First-principles data

[r²SCAN] ordered SnSi₀.₅Ge₀.₅Te₃ [P31m, #157] (remark: doubtful: it includes the strain energy of another functional's geometry): energy of mixing from SnSiTe3 and SnGeTe3 in the P-31m structure = 0.933 meV/atom